Calculated properties

We ran r2SCAN on an O atom (bonded to 1 In, 2 Ga and 1 Zn; 3.47 Å from the defect) at interstitial H (charge -1; as a hydroxyl; nearest metals Ga at 2.5 Å, Ga at 2.5 Å, Zn at 2.6 Å, Zn at 3.0 Å and In at 3.3 Å) in InGaZnO4 with an amorphous structure (remark: not checked against measurements; a learned potential made the glass; it may ionize in a larger cell; metals trap two of the electrons, and in HSE06 such forms are almost never as stable as charge +1; includes a lasting rearrangement of the glass; without the cell's charged background, about 0.2 eV higher per unit of positive charge; with the core hole its sign may differ) and found that its O 1s BE shift (initial state only) vs. mean O BE of the defect-free film is -0.12 eV and its defect-induced initial-state shift in the O 1s binding energy of the same atom is 0.09 eV.